ωB97M-V//ωB97X-D3(BJ) gives the gas-phase dissociation ClF3⁻ → ClF2 + F⁻ (remark: not checked against measurements) a dissociation energy at 0 K of 2.15 eV.
optB88-vdW//r2SCAN+rVV10 predicts that the reaction [C2F3O2]* + Mo(CO)6 → [C2F3O2]Mo(CO)5* + CO at a full inhibitor layer of CF3COOH (bound by CF3COOH + OH* → C2O2F3* + H2O; 3.4 per nm²), less one molecule per cell, on amorphous SiO2 film surface with an areal OH density of 4.1/nm² (lateral cell area: 1.45 nm²) (remark: not checked against measurements; an unconfirmed saddle; one patch of a glass that a learned potential made; the slab has a lower form) has a transition-state level, with the zero of energy at the separated reactants of 0.68 eV and an activation barrier relative to the adsorbed state of 1.50 eV.
HSE gives the Au(i) defect in monoclinic HfO2 (P21/c) (charge 0, spin 1/2, about C1 symmetry, nucleus: O with 3 Hf at 2.15 to 2.31 Å and 1 Au at 2.17 Å, 2.17 Å from the atom with the most spin) (remark: this charge is never the stable one) a net p-electron spin within the atom's projector augmented-wave sphere of 0.060 electrons.
r²SCAN predicts that an interstitial O2 molecule in amorphous InGaZnO4 of low density (4.75 g/cm³) (at a site beside a void where it rests at charge 0 as a triplet O2 molecule, with O bonded to no metal, and O bonded to no metal, Fermi level at the conduction band minimum, against O2 gas) (remark: a learned potential made the glass; not checked against measurements, and a related check on crystals missed; without dispersion; one site in one model) has an E_f (q = 0) of -0.16 eV and an E_f (q = -1) of -0.18 eV.
transition-state theory on HSE06-D3(BJ)//r2SCAN+rVV10 gives the reaction [C6H5N]H* + MoO2Br2 → [C6H5N]MoO2Br* + HBr at a full inhibitor layer of aniline (bound by aniline + OH* → C6H6N* + H2O; 4.5 per nm²), less one molecule per cell, on amorphous Al2O3 with 7.2 OH per nm² (1.11 nm² cell, gas at 10 Pa) (remark: not checked against measurements; one patch of a glass that a learned potential made; the slab has a lower form; with estimated vibrations) a k_B T² d ln k/dT for the reaction from the adsorbed state at 400 °C of 1.17 eV, a log10 of the rate constant from the adsorbed state in s⁻¹ at 400 °C of 4.4, a log10 of the reverse rate constant in s⁻¹ at 400 °C of 9.0 and a log10 of the probability of reaction per gas-surface collision at 400 °C of -6.8.
HSE gives H(i)–H(i) in β-Si3N4 (charge -1, spin 1/2, about Cs symmetry, nucleus: N with 3 Si at 1.70 to 1.74 Å, 1.74 Å from the atom with the most spin) (remark: this charge is never the stable one) a ¹⁴N principal hyperfine coupling constant (smallest in magnitude) of 60.6 MHz, a ¹⁴N principal hyperfine coupling constant (middle by magnitude) of 61.0 MHz, a largest-magnitude principal value of the ¹⁴N hyperfine tensor of 70.0 MHz and a core-polarization contribution to the ¹⁴N isotropic hyperfine coupling constant of -1.64 MHz.
ωB97M-V//ωB97X-D3(BJ) gives the gas-phase dissociation SiMeCl3⁻ → SiCl3 + CH3⁻ (remark: not checked against measurements) a dissociation energy at 0 K of 4.25 eV.
optB88-vdW//rev-vdW-DF2 gives CH3CH2C(ads) → CH3CHC(ads) + H(ads) on ε-TaN(10-11) (N termination) (remark: the same calculation in rev-vdW-DF2 missed its lab check; the barrier may be too low, as DFT didn't follow the whole path) an activation energy from the adsorbed reactant of 0.55 eV.
transition-state theory on HSE06-D3(BJ)//r2SCAN+rVV10 predicts that the reaction H2O(g) → OH* + H* (dissociative adsorption; OH goes to the Si atom and H to the Ge atom) at neighbouring atoms of two dimers in one row (bare Si and bare Ge) on bare silicon (001) wafer surface, 2×1 reconstructed (2.36 nm² slab cell) (remark: r2SCAN+rVV10 missed its lab check on barriers; the adsorbed state is at another site; the path was followed in a higher electronic state) has a log10 of the surface reaction rate constant in s⁻¹, starting from the adsorbed state, at 400 °C of 8.5, a log10 of the surface reaction rate constant in s⁻¹, starting from the adsorbed state, at 600 °C of 9.3, a log10 of the surface reaction rate constant in s⁻¹, starting from the adsorbed state, at 800 °C of 9.9 and a log10 of the surface reaction rate constant in s⁻¹, starting from the adsorbed state, at 1000 °C of 10.2.
r2SCAN ΔSCF on r2SCAN+rVV10 geometries predicts that an N atom (bonded to 3 C; one of 2 alike) of intact adsorbed 1,3-dimethylimidazol-2-ylidene on clean Cu(111) (θ = 1.14 nm⁻²) (remark: not checked against measurements) has an initial-state part of the N 1s shift (relative to N bonded to 3 C in gaseous IMe, after adding the adsorbate-free surface's work function) of 2.36 eV.
r2SCAN+rVV10 gives the reaction C6H6 → C6H5* + H* (by C-H scission) on clean W(110) (lateral cell area: 1.13 nm²) a Bader atomic charge of the W atom taking part in the reaction, at the transition state of 0.35 e, a Bader atomic charge of the C atom taking part in the reaction, at the transition state of -0.46 e and a Bader atomic charge of the H atom taking part in the reaction, at the transition state of -0.14 e.
LAK on r2SCAN geometries predicts that an O atom (bonded to 3 Ga at 1.84 to 1.95 Å) in amorphous InGaZnO_x (In/Ga/Zn molar ratio 2/3/1) (no defects, quench #2) (remark: such values missed their lab check; a learned potential made the glass) has a ¹⁷O quadrupolar coupling constant C_Q of 5.71 MHz.
ωB97M-V//ωB97X-D3(BJ) gives gaseous LaCl(OiPr) (name: chloro(isopropoxo)lanthanum) (remark: not checked against measurements) an adiabatic ionization potential of 5.16 eV.
r2SCAN with half a core hole gives an O atom (neighbours Zn at 1.99 Å (which has 4 O), In at 2.17 Å (5 O), In at 2.28 Å (6 O), In at 2.38 Å (6 O); 2.6 Å from the defect) at an O vacancy (charge +2; the missing O was bonded to 3 In; nearest metals In at 2.4 Å, In at 2.6 Å, In at 2.9 Å, In at 2.9 Å and Zn at 3.2 Å) in amorphous InGaZnO_x (In/Ga/Zn molar ratio 10/1/1) (broadening of 1 eV, energy axis shifted so the ZnO peak matches experiment) (remark: not checked against measurements; a learned potential made the glass) an O K-edge σ_abs at peak 1 of 2 of 1.22 Mb and a cross section at the 2nd of 2 maxima in the O K-edge NEXAFS of 0.89 Mb.
DFT-LDA gives anatase-phase TiO2 with 1 Ti replaced by Al and 1 O replaced by F in a cell of 8 formula units (lowest-energy ordering found, mechanically free, monoclinic Cm, ideal anatase axes chosen so that a ≤ b) (remark: not checked against measurements) an a-axis lattice constant of 3.727 angstrom, a b of 3.733 angstrom, a unit-cell dimension c of 9.432 angstrom, a V_cell/Z of 32.80 Å³ and a max. cell-angle deviation from 90° of 0.1 deg.
scalar-relativistic r2SCAN predicts that a single gas-phase pair of neutral Br and Nb atoms (lowest electronic state found, interaction energy divided by the bare nuclear Coulomb repulsion) (remark: not checked against measurements) has a screening function Φ(R = 0.7 Å) of 0.0233, a screening function Φ(R = 0.8 Å) of 0.0166, a screening function Φ(R = 0.9 Å) of 0.0121, a screening function Φ(R = 1 Å) of 0.00876, a screening function Φ(R = 1.1 Å) of 0.00635 and a screening function Φ(R = 1.2 Å) of 0.00458.